{"formula": "gaseous Zn(NEtMe)2", "xc": "PBE0-D3(BJ)", "distance from the central Zn to the ligand N atom [Å]": 1.795, "IAO net atomic charge on the central zinc atom [e]": 1.34, "QTAIM atomic charge q(Zn) at the central atom [e]": 1.06}
{"formula": "gaseous Zn(NEt2)⁻", "case": "singlet, anion of: (diethylamido)zinc", "xc": "ωB97X-D3(BJ)", "Zn–N interatomic distance [Å]": 2.059}
{"formula": "gaseous Zn(NHMe)2", "case": "name: bis(methylamido)zinc", "xc": "ωB97X-D3(BJ)", "distance from the zinc centre to a ligand nitrogen atom [Å]": 1.801, "N-Zn-N bond angle [degrees]": 180}
{"formula": "gaseous Zn(NMe2)(OH)", "xc": "PBE0-D3(BJ)", "distance from the central Zn to the ligand N atom [Å]": 1.787, "distance from the central Zn to the ligand O atom [Å]": 1.759, "IAO net atomic charge on the central zinc atom [e]": 1.38, "QTAIM atomic charge q(Zn) at the central atom [e]": 1.14}